Computed values

| Compound | Space group | Method | Volume per atom [Å³/atom] |
|---|---|---|---|
| cesium aluminum telluride (CsAlTe2) | C2/c, No. 15 | r²SCAN | 42 |